Calculated properties

With DFT-r2SCAN, we obtain for InB4PSb2As2 (P1) (remark: doubtful) an average electron effective mass of 0.39 mₑ.
With MGGAC, we obtain for In4Ga2P3As3 (P3m1) an average electron effective mass of 0.12 mₑ.
Calculations on CsAg2F3 (Immm) with WC yield an average electron effective mass of 0.42 mₑ.
Calculations on RbLi2As (Fm-3m) with DFT-HSE06 yield an average electron effective mass of 0.17 mₑ.
With HLE17, we obtain for TaNbCo2SiGe (I-4) (remark: doubtful) an average electron effective mass of 1.30 mₑ.
Calculations on Ag2HgSiS2Se2 (Fmm2) with mTASK yield an average electron effective mass of 0.20 mₑ.
Calculations on Na2InScS4 (P-3m1) with DFT-HSE06 yield an average electron effective mass of 0.59 mₑ.
With HLE17, we obtain for CdZn5S3Se3 (P3m1) an average electron effective mass of 0.20 mₑ.
With TASK, we obtain for Na3BiSe4 (I-42m) (remark: doubtful) an average electron effective mass of 3.06 mₑ.
With SCAN, we obtain for La2S2HF (P-6m2) an average electron effective mass of 0.47 mₑ.
With DFT (LDA), we obtain for Ga2ScAsS3 (Cm) an average electron effective mass of 0.37 mₑ.
Calculations on CaPbCdO2Br2 (Cm) with vdW-DF-C09 yield an average electron effective mass of 0.65 mₑ.
Calculations on Ca4As2HI (R-3m) with DFT-PBEsol yield an average electron effective mass of 0.57 mₑ.
With DFT-r2SCAN, we obtain for In4Al3GaO12 (P-1) an average electron effective mass of 0.27 mₑ.
With rVV10, we obtain for HgI2Cl (P1) an average electron effective mass of 0.52 mₑ.
With DFT-HSE06, we obtain for Ba4MgTe5 (R-3m) an average electron effective mass of 0.39 mₑ.
With DFT-HSE06, we obtain for LaPtAsO6 (P312) (remark: doubtful) an average electron effective mass of 3.27 mₑ.
Calculations on Cd2AsCl (I-42d) with DFT-PBEsol yield an average electron effective mass of 0.08 mₑ.
With MGGAC, we obtain for SnPtS4 (Imma) an average electron effective mass of 0.50 mₑ.
Calculations on KCuGaBO4 (I-4) with r2SCAN+D4 yield an average electron effective mass of 0.39 mₑ.
With MS2, we obtain for PbAg2Se2 (I4/mmm) (remark: doubtful: the gap is so narrow that the bands may be inverted) an average electron effective mass of 0.06 mₑ.
Calculations on Mg2Au4Se3S5 (P1) with WC yield an average electron effective mass of 0.72 mₑ.
Calculations on Na4RaP2 (R-3m) with r2SCAN+D3(BJ)+SOC yield an average electron effective mass of 0.15 mₑ.
With DFT (LDA), we obtain for KSrP (F-43m) an average electron effective mass of 0.23 mₑ.
With DFT-PBEsol, we obtain for Sr2LaAgF8 (I4/mmm) an average electron effective mass of 0.62 mₑ.
Calculations on Zn2GeSiAs4 (I-4) with mBEEF (remark: doubtful) yield an average electron effective mass of 0.18 mₑ.
With DFT (LDA), we obtain for MgCu2SiSeTe3 (Cm) (remark: doubtful) an average electron effective mass of 0.11 mₑ.
Calculations on Sr3Lu4O9 (R3) with DFT-PBEsol yield an average electron effective mass of 0.39 mₑ.
With DFT-HSE06, we obtain for Cs4ZnSb2 (R-3m) an average electron effective mass of 0.27 mₑ.
Calculations on NaPtO6I (P312) with mTASK yield an average electron effective mass of 1.87 mₑ.
Calculations on SrLaAgSeTe2 (Cmcm) with DFT-PBEsol yield an average electron effective mass of 0.79 mₑ.
Calculations on BeZn4STe4 (I-4) with DFT-r2SCAN yield an average electron effective mass of 0.15 mₑ.